Computed values

Calculations on HF adsorbed on Si(111), with one Cl on each top Si atom (coverage 0.87 per nm², intact) with RPA@PBEsol//r²SCAN+rVV10 (remark: not checked against measurements) yield an energy of adsorption, negative when adsorption is favorable of -0.08 eV.
Calculations on the reaction CH3* + H* → CH4(g) (recombinative desorption) at two neighbouring top atoms (Ga-CH3 and Ga-H) on H/GaN(0001) (adsorbed H outside the reacting site, 1 Al atom in the nearest like top-layer site not bonded to it) (H coverage of 3/4 monolayer, surface supercell of 1.05 nm²) with r²SCAN+rVV10 (remark: not checked against measurements) yield an energy change of reaction, final state = separated products of 2.11 eV, a ΔEr to the adsorbed product state, prior to desorption of 2.02 eV and a ΔE_des of the gaseous product of 0.09 eV.
Calculations on the gas-phase dissociation ZnH(iPr) → ZnH + iPr with CCSD(T)//ωB97X-D3(BJ) (remark: not checked against measurements) yield a BDE(0 K) of 2.86 eV.
With LAK on r²SCAN geometries, we obtain for an O atom (bonded to 2 In and 1 Zn; 3.53 Å from the defect) at an O vacancy (charge +2; the missing O was bonded to 2 In and 2 Ga; nearest metals In at 2.3 Å, Ga at 2.5 Å, In at 2.6 Å, Ga at 3.0 Å and Ga at 3.3 Å) in low-density amorphous InGaZnO₄ (5.53 g/cm³) (remark: such values missed their lab check; a learned potential made the glass) a ¹⁷O C_Q of 4.91 MHz.